DFT results

IrAl intermetallic (Pm-3m, cubic), O at a vacancy trap on the Ir sublattice, O next to 4 Al and 1 Ir
functional: RPBE on rescaled r2SCAN geometries
remark: not checked against measurements; the real crystal is probably full of vacancies, unlike this ideal one
vacancy trapping energy of interstitial oxygen neglecting zero-point energy (positive when trapping is favorable): 2.47 eV
energy released when the vacancy captures an interstitial O atom (positive if exothermic, with r²SCAN zero-point correction): 2.50 eV

hafnium nitride HfN (Fm-3m, cubic), O at a vacancy trap on the N sublattice, O next to 6 Hf
functional: r2SCAN
remark: not checked against measurements
vacancy trapping energy of interstitial oxygen neglecting zero-point energy (positive when trapping is favorable): 3.41 eV
ZPE-corrected binding energy of interstitial oxygen to the vacancy (positive for attraction): 3.48 eV

Zr (P63/mmc, hexagonal), O–vacancy complex, O next to 5 Zr
functional: RPBE on rescaled r2SCAN geometries
remark: not checked against measurements; a site further from the vacancy may bind it more
vacancy trapping energy of interstitial oxygen neglecting zero-point energy (positive when trapping is favorable): 0.06 eV
energy released when the vacancy captures an interstitial O atom (positive if exothermic, with r²SCAN zero-point correction): 0.06 eV

RhSi (Pnma), O trapped at a vacancy of Si, O next to 2 Si and 1 Rh
functional: r2SCAN+rVV10 on rescaled r2SCAN geometries
remark: not checked against measurements
vacancy trapping energy of interstitial oxygen neglecting zero-point energy (positive when trapping is favorable): 1.83 eV
energy released when the vacancy captures an interstitial O atom (positive if exothermic, with r²SCAN zero-point correction): 1.84 eV

Mo3Al intermetallic (Pm-3n, cubic), O at a vacancy trap on the Mo sublattice, O next to 1 Al and 3 Mo
functional: RPBE on rescaled r2SCAN geometries
remark: not checked against measurements
vacancy trapping energy of interstitial oxygen neglecting zero-point energy (positive when trapping is favorable): 2.06 eV
energy released when the vacancy captures an interstitial O atom (positive if exothermic, with r²SCAN zero-point correction): 2.10 eV

titanium nitride Ti2N (P42/mnm, tetragonal), O at a vacancy trap on the N sublattice, O next to 6 Ti
functional: RPBE on rescaled r2SCAN geometries
remark: not checked against measurements
vacancy trapping energy of interstitial oxygen neglecting zero-point energy (positive when trapping is favorable): 1.66 eV
energy released when the vacancy captures an interstitial O atom (positive if exothermic, with r²SCAN zero-point correction): 1.65 eV

titanium aluminum carbide Ti2AlC (P63/mmc, hexagonal), O at a vacancy trap on the C sublattice, O next to 6 Ti
functional: RPBE on rescaled r2SCAN geometries
remark: not checked against measurements
vacancy trapping energy of interstitial oxygen neglecting zero-point energy (positive when trapping is favorable): 2.71 eV
energy released when the vacancy captures an interstitial O atom (positive if exothermic, with r²SCAN zero-point correction): 2.70 eV

W (Pm-3n), O trapped at a vacancy, the lowest of the inequivalent W sites, O next to 4 W
functional: r2SCAN+rVV10 on rescaled r2SCAN geometries
remark: not checked against measurements
vacancy trapping energy of interstitial oxygen neglecting zero-point energy (positive when trapping is favorable): 1.77 eV
energy released when the vacancy captures an interstitial O atom (positive if exothermic, with r²SCAN zero-point correction): 1.81 eV

Ni3Al (Pm-3m), O trapped at a vacancy of Al, O next to 4 Ni and 1 Al
functional: PBEsol on rescaled r2SCAN geometries
remark: not checked against measurements; run without spin, though r2SCAN would give the crystal moments
vacancy trapping energy of interstitial oxygen neglecting zero-point energy (positive when trapping is favorable): 1.13 eV
energy released when the vacancy captures an interstitial O atom (positive if exothermic, with r²SCAN zero-point correction): 1.12 eV

titanium boride TiB2 (P6/mmm, hexagonal), O at a vacancy trap on the B sublattice, O next to 1 B
functional: r2SCAN+rVV10 on rescaled r2SCAN geometries
remark: not checked against measurements
vacancy trapping energy of interstitial oxygen neglecting zero-point energy (positive when trapping is favorable): 3.24 eV
energy released when the vacancy captures an interstitial O atom (positive if exothermic, with r²SCAN zero-point correction): 3.28 eV

Au (Fm-3m, cubic), O–vacancy complex, O next to 3 Au
functional: r2SCAN
remark: not checked against measurements
vacancy trapping energy of interstitial oxygen neglecting zero-point energy (positive when trapping is favorable): 0.38 eV
ZPE-corrected binding energy of interstitial oxygen to the vacancy (positive for attraction): 0.40 eV

Co (Fm-3m, cubic), O–vacancy complex, ferromagnetic, O next to 5 Co
functional: PBEsol on rescaled RPBE geometries
remark: not checked against measurements
vacancy trapping energy of interstitial oxygen neglecting zero-point energy (positive when trapping is favorable): 1.05 eV
Eb(O–vacancy) for interstitial O (positive = attractive, incl. RPBE ZPE): 1.05 eV

Ru2Al3 intermetallic (I4/mmm, tetragonal), O at a vacancy trap on the Ru sublattice, O next to 5 Al
functional: RPBE on rescaled r2SCAN geometries
remark: not checked against measurements
vacancy trapping energy of interstitial oxygen neglecting zero-point energy (positive when trapping is favorable): 2.45 eV
energy released when the vacancy captures an interstitial O atom (positive if exothermic, with r²SCAN zero-point correction): 2.48 eV

nickel silicide Ni2Si (Pnma, orthorhombic), O at a vacancy trap on the Ni sublattice, the lowest of the inequivalent Ni sites, O next to 2 Si and 2 Ni
functional: RPBE on rescaled r2SCAN geometries
remark: not checked against measurements; includes the vacancy's move to another kind of site
vacancy trapping energy of interstitial oxygen neglecting zero-point energy (positive when trapping is favorable): 1.08 eV
energy released when the vacancy captures an interstitial O atom (positive if exothermic, with r²SCAN zero-point correction): 1.07 eV

Ni2Al3 intermetallic (P-3m1, trigonal), O at a vacancy trap on the Al sublattice, the lowest of the inequivalent Al sites, O next to 3 Al, one Ni atom moved from its own site to a site of Al
functional: RPBE on rescaled r2SCAN geometries
remark: not checked against measurements; includes the vacancy's move to another kind of site
vacancy trapping energy of interstitial oxygen neglecting zero-point energy (positive when trapping is favorable): 0.68 eV
energy released when the vacancy captures an interstitial O atom (positive if exothermic, with r²SCAN zero-point correction): 0.68 eV

Rh (Fm-3m, cubic), O–vacancy complex, O next to 3 Rh
functional: PBEsol on rescaled r2SCAN geometries
remark: not checked against measurements
vacancy trapping energy of interstitial oxygen neglecting zero-point energy (positive when trapping is favorable): 1.82 eV
energy released when the vacancy captures an interstitial O atom (positive if exothermic, with r²SCAN zero-point correction): 1.85 eV

CoAl intermetallic (Pm-3m, cubic), O at a vacancy trap on the Co sublattice, O next to 1 Co and 4 Al
functional: r2SCAN
remark: not checked against measurements; run without spin, though r2SCAN would give the crystal moments
vacancy trapping energy of interstitial oxygen neglecting zero-point energy (positive when trapping is favorable): 2.14 eV
ZPE-corrected binding energy of interstitial oxygen to the vacancy (positive for attraction): 2.14 eV

palladium silicide Pd2Si (P-62m, hexagonal), O at a vacancy trap on the Pd sublattice, the lowest of the inequivalent Pd sites, O next to 2 Si
functional: RPBE on rescaled r2SCAN geometries
remark: not checked against measurements; the whole cell distorts, so it may depend much on the cell's size
vacancy trapping energy of interstitial oxygen neglecting zero-point energy (positive when trapping is favorable): 1.08 eV
energy released when the vacancy captures an interstitial O atom (positive if exothermic, with r²SCAN zero-point correction): 1.07 eV

TiSi2 (Fddd), O trapped at a vacancy of Si, O next to 1 Si and 2 Ti
functional: r2SCAN+rVV10 on rescaled r2SCAN geometries
remark: not checked against measurements
vacancy trapping energy of interstitial oxygen neglecting zero-point energy (positive when trapping is favorable): 2.03 eV
energy released when the vacancy captures an interstitial O atom (positive if exothermic, with r²SCAN zero-point correction): 2.04 eV

RuAl intermetallic (Pm-3m, cubic), O at a vacancy trap on the Ru sublattice, O next to 2 Al and 3 Ru
functional: r2SCAN+rVV10 on rescaled r2SCAN geometries
remark: not checked against measurements
vacancy trapping energy of interstitial oxygen neglecting zero-point energy (positive when trapping is favorable): 0.97 eV
energy released when the vacancy captures an interstitial O atom (positive if exothermic, with r²SCAN zero-point correction): 0.97 eV

RuSi (Pm-3m), O trapped at a vacancy of Si, O next to 1 Si
functional: r2SCAN
remark: not checked against measurements
vacancy trapping energy of interstitial oxygen neglecting zero-point energy (positive when trapping is favorable): 1.07 eV
ZPE-corrected binding energy of interstitial oxygen to the vacancy (positive for attraction): 1.05 eV

molybdenum silicide Mo3Si (Pm-3n, cubic), O at a vacancy trap on the Si sublattice, O next to 4 Mo, one Mo atom moved from its own site to a site of Si
functional: r2SCAN+rVV10 on rescaled r2SCAN geometries
remark: not checked against measurements
vacancy trapping energy of interstitial oxygen neglecting zero-point energy (positive when trapping is favorable): 2.25 eV
energy released when the vacancy captures an interstitial O atom (positive if exothermic, with r²SCAN zero-point correction): 2.27 eV

Ti (P63/mmc, hexagonal), O–vacancy complex, O next to 5 Ti
functional: r2SCAN+rVV10 on rescaled r2SCAN geometries
remark: not checked against measurements; a site further from the vacancy may bind it more
vacancy trapping energy of interstitial oxygen neglecting zero-point energy (positive when trapping is favorable): -0.04 eV
energy released when the vacancy captures an interstitial O atom (positive if exothermic, with r²SCAN zero-point correction): -0.04 eV

RhAl (Pm-3m), O trapped at a vacancy of Al, O next to 4 Al and 1 Rh, one Rh atom moved from its own site to a site of Al
functional: RPBE on rescaled r2SCAN geometries
remark: not checked against measurements
vacancy trapping energy of interstitial oxygen neglecting zero-point energy (positive when trapping is favorable): 0.18 eV
energy released when the vacancy captures an interstitial O atom (positive if exothermic, with r²SCAN zero-point correction): 0.19 eV